Computed values

compound & symmetry & case & functional & remark & result \\
\hline
TaTi$_4$C$_4$ & C2/m, monoclinic & (31$\bar{2}$) surface & r²SCAN & on (31−2), next to Ti & dissociation barrier of adsorbed NH$_3$ (r2SCAN) 0.75 eV; E$_{TS}$ for NH$_3$ dissociation in r2SCAN -0.274 eV; energy of dissociatively adsorbed NH$_3$ with adjacent fragments, using the r²SCAN functional -1.94 eV \\
marcasite-type iron diphosphide & Pnnm, orthorhombic & - & DD-r2SCANH & - & excess of the smallest direct bandgap over the fundamental bandgap at the DD-r2SCANH level 0.24 eV \\
Sr2MgTeO6 & C2/m & (31-1) surface & r²SCAN & - & surface energy σ 1.4 J/m² \\
Mg2ZnSe2S & Cmc21 & - & G0W0 with spin-orbit coupling & - & calculated band gap 4.2 eV \\
AlZnSbTe & Pmn2$_1$, orthorhombic & - & HSE & - & calculated band gap 2.1 eV \\
RuTmSi & Pnma, orthorhombic & - & r²SCAN & - & volumetric mass density 9.57 g/cm³; signed distance to the hull of all other phases (positive above) -30 meV atom⁻¹; total density of states (TDOS) at E$_F$ 0.73 per eV per atom \\
Sr3Ta4O12 & Im-3 & - & r²SCAN & - & bulk modulus B$_0$ 193 GPa \\
BaSb2O6 & P-31m & - & r²SCAN & - & lowest energy change on exchanging the positions of two dissimilar atoms 9.87 eV \\
CaSnO3 & Pnma & - & r²SCAN & - & elongation of the crystal's equilibrium form 1.034; ECS flatness 1.02; fraction of the Wulff shape covered by the predominant {hkl} family 41 %; area-weighted mean surface energy from the Wulff construction 1.46 J/m²; nanoparticle formation energy (size 5 nm) -2.357 eV per atom; sphericity of the equilibrium crystal shape 0.94 \\
ZrCuCsSe$_3$ & Cmcm, orthorhombic & temperature: 300, doping: 20 & a constant relaxation time in r2SCAN & - & Seebeck coefficient at 300 K and an electron concentration of 10²⁰ cm⁻³ in the constant relaxation time approximation -228 μV K⁻¹; Seebeck coefficient at 300 K and a hole concentration of 10²⁰ cm⁻³ in the constant relaxation time approximation 107 μV K⁻¹ \\
Mn$_4$Sr$_7$O$_{15}$ & P2$_1$/c, monoclinic & - & r2SCAN+U+rVV10 & - & magnetization M 0.0 μB/atom \\
monoclinic BiSrO$_3$ & - & (010) surface & r²SCAN & - & IP 5.2 eV \\